DFT results

Calculations on CuInNF in P3m1, No. 156 with HSEsol (remark: doubtful: the step to a band edge, which was taken from another method's bands, may not hold here) yield a theoretical energy gap of 1.06 eV.
Calculations on Ca2SbTaO6 in I4/m, No. 87 with DFT-LDA yield a theoretical energy gap of 1.37 eV.
With HSE06 hybrid DFT, we obtain for ordered HfS1.5Se0.5 in P3m1, No. 156 a theoretical energy gap of 1.26 eV.
Calculations on PbSb2O6-type calcium metaantimonate with GGA-PBE yield a theoretical energy gap of 2.94 eV. Measurements on it find a band gap of 3.6 eV (layered structure).
With HSE06@PBE, we obtain for Y2TaNbO8 in C2, No. 5 (under uniaxial strain of -3% in the [010] direction) a theoretical energy gap of 5.71 eV.
With GGA-PBE, we obtain for FeBrCl in P4/nmm, No. 129 (remark: doubtful: the result may have an error that comes from the set-up or the analysis) a theoretical energy gap of 0.00 eV.
Calculations on a 2D form of ordered GeS1.5Se0.5 with GGA-PBEsol yield a theoretical energy gap of 0.16 eV.
With GGA-PBEsol, we obtain for Mg2Co3Pd3C2 in P-4m2, No. 115 a theoretical energy gap of 0.00 eV.
With HSE06 hybrid DFT, we obtain for zinc-blende gallium arsenide a theoretical energy gap of 1.27 eV. Experiment gives it a band gap of 1.4 eV (cubic, 298 K).
Calculations on Au2Ge in P63/mmc with GGA-PBEsol yield a theoretical energy gap of 0.00 eV.
Calculations on α-magnesium hydride with HSEsol yield a theoretical energy gap of 4.70 eV.
Calculations on ZrNbN2 in P4/mmm (-1.5% biaxial strain in the (001) plane) with revPBE yield a theoretical energy gap of 0.00 eV.